## 4H-silicon carbide, Ge_Si, polytype 4H, site Si_h, charge state 0
r2SCAN results
minimum principal value of the onsite force-constant tensor Φii of the germanium atom: 24.9 eV/Å²
on-site force constant of Ge along the intermediate principal axis: 25.7 eV/Å²
on-site force constant of Ge along the stiffest direction: 25.7 eV/Å²

## zinc blende indium arsenide (#216), Ge_In, charge state +1
PBEsol results
remark: the host's gap nearly or wholly closes in this functional
on-site IFC of Ge (isotropic): 9.4 eV/Å²

## zinc blende boron nitride, Ge_B, charge state +1
HSE06 results
remark: from a small supercell, whose images affect the defect strongly
on-site IFC of Ge (isotropic): 49.7 eV/Å²